Computed values

crystal, case, method, remark, "average reaction energy per adsorbate (uncoated surface and gas as reference, negative = favourable) [eV]", work function Φ of the uncoated substrate [eV]
bare Ru(0001) surface, "ordered monolayer of the phosphonic acid C6H2F5O3P (R-PO(OH)2 → RPO3H* + ½ H2, R = pentafluorophenyl), 3.17 molecules per nm², 2 per cell", BEEF-vdW on rev-vdW-DF2 geometries, not checked against measurements, -1.86, 5.23